[GGA-PBEsol] AgAu8 [I4/mmm, tetragonal], uniaxial [110] strain of +1%: mean atomic volume = 17.2 Å³/atom
[MS-PBEl] Pd2LaCaAs2 [P-3m1, trigonal]: formation energy from the elements = -1.17 eV atom⁻¹
[rSCAN] MnCdSe2 [R3m, rhombohedral] (remark: not the ground state): mean atomic volume = 27.3 Å³/atom
[GGA-PBEsol] AlRhPu [P-62m, hexagonal] (remark: not the ground state): mean atomic volume = 18.3 Å³/atom
[HSE06 hybrid DFT] Mn2BeMgTe4 [R3m, rhombohedral] (remark: not the ground state): formation energy from the elements = -0.68 eV atom⁻¹
[AM05] Al2Zn3Se6 [R3, rhombohedral] (remark: doubtful: it includes the strain energy of another functional's geometry): formation energy from the elements = -0.68 eV atom⁻¹
[AK13] MgSnSeTe [P63mc, hexagonal]: mean high-frequency relative permittivity = 6.758, mean long-wavelength refractive index = 2.600, refractive index difference ne − no = -0.080
[WC] Ta4C3P [R-3m, rhombohedral]: average DOS within approximately ±0.2 eV of the Fermi level = 0.382 states/eV per atom
[PET-MAD-S 1.6 (machine-learned potential)] Ti3AlC2 [P63/mmc], -1% biaxial strain in the (11-20) plane: strain energy per atom = 2.764 meV/atom, mean in-plane stress σ∥ (positive = tensile) = -3.623 GPa
[r2SCAN meta-GGA] MgZnO2 [P3m1], +3% uniaxial strain along [11-20]: mean atomic volume = 11.9 Å³/atom
[HSE06 hybrid DFT] ordered MgS0.5Te0.5 [Fdd2, orthorhombic]: a = 8.583 Å, unit-cell parameter b = 8.584 Å, unit-cell parameter c = 11.98 Å, D_calc = 3.134 g/cm3, mean distance to the closest neighbouring atom = 2.549 Å
[rev-vdW-DF2] downeyite (selenium(IV) oxide), uniaxial [100] strain of -2.4%: median photon energy of the optical transitions = 6.198 eV, strain energy per atom = 0.738 meV/atom, applied uniaxial stress (σ > 0 for tension) = -0.491 GPa
[revTPSS] ordered GeTe0.5S1.5 [C2, monoclinic], uniaxial [010] strain of +0.5% (remark: doubtful): reciprocal of the direction-averaged inverse hole effective mass = 0.723 m_e
[GGA-PBEsol] TaRhNi4 [F-43m]: mean atomic volume = 11.8 Å³/atom
[r2SCAN meta-GGA] hcp Mg [P63/mmc], +3% biaxial strain in the (0001) plane: a = 3.266 Å, longest Mg–neighbour distance in the first coordination sphere = 3.266 Å [measured: unstrained Mg (hex, P63/mmc): a = 3.21 Å]
[PET-OMat-S (machine-learned potential)] Sc6C2N [C2/m, monoclinic]: softest optical mode frequency at q = 0 (negative if unstable) = 161.3 cm-1
[HSE06 hybrid DFT] BiCs6SbS6 [R3m, rhombohedral] (remark: doubtful: it includes the strain energy of another functional's geometry): formation energy from the elements = -0.97 eV atom⁻¹
[r2SCAN meta-GGA] cubic spinel cobalt ferrite, under 1.5 GPa pressure: largest single-site spin moment (m_max) = 4.130 μ_B
[PET-OMAD-S (machine-learned potential)] Ga2Y3SiGe [Cm, monoclinic]: softest optical mode frequency at q = 0 (negative if unstable) = 73.77 cm-1
[r2SCAN meta-GGA] RuTe5 [Cmmm, orthorhombic]: mean atomic volume = 28.5 Å³/atom
[PET-OMat-S (machine-learned potential)] CdMg3GeO6 [R3m, rhombohedral]: elastic modulus C44 = 12.92 GPa, Hill-averaged Poisson ratio = 0.401, polycrystalline longitudinal elastic wave velocity vl = 5.814 km s⁻¹, polycrystalline transverse sound velocity = 2.364 km s⁻¹, Debye temperature from elastic constants = 340.5 K
[r²SCAN+rVV10] LiNi5P [P4/mmm, tetragonal], uniaxial [110] strain of +3%: average DOS within approximately ±0.2 eV of the Fermi level = 0.842 states/eV per atom, spin polarization near the Fermi level = -57.97 %, largest single-site spin moment (m_max) = 0.501 μ_B, strain energy per atom = 5.506 meV/atom, applied uniaxial stress (σ > 0 for tension) = 5.135 GPa
[GGA-PBEsol] pyrochlore sodium tantalum oxide: reciprocal of the direction-averaged inverse hole effective mass = 1.254 m_e
[r2SCAN meta-GGA] Pt2CoMo [Pmm2, orthorhombic], parallel spins: average DOS within approximately ±0.4 eV of the Fermi level = 0.622 states/eV per atom, spin polarization near the Fermi level = -1.57 %, largest single-site spin moment (m_max) = 2.177 μ_B